Simulation summary

Crystal; Symmetry; Theory; Remark; Enthalpy of formation [eV atom⁻¹]
CuPt; C2; GGA-PBEsol; -; -0.11
Nb4CrFeB4; P4/m; SCAN+rVV10; doubtful: it includes the strain energy of another functional's geometry; -0.65